Computed values

zirconium nitride (ZrN) (Fm3̄m, cubic), tensile axis ∥ [110], all other σ_ij = 0 by r2SCAN meta-GGA (remark: past the first instability in r2SCAN) => transverse strain (along [001], at 37.5% tensile strain) -6.2 %, transverse strain (along [001], at 40% tensile strain) -6.5 %, transverse strain (along [001], at 42.5% tensile strain) -6.8 %, transverse strain (along [001], at 45% tensile strain) -7.1 %
amorphous indium gallium zinc oxide with an atomic ratio of In:Ga:Zn = 2:3:1, O atom (bonded to 1 Ga and 3 Zn; 3.75 Å from the defect) at an O vacancy (charge 0; the missing O was bonded to 3 In; nearest metals In at 1.8 Å, In at 2.0 Å, In at 2.5 Å, Zn at 3.4 Å and Ga at 3.5 Å) by LAK on r2SCAN geometries (remark: such values missed their lab check; a learned potential made the glass) => quadrupole coupling C_Q of ¹⁷O -1.62 MHz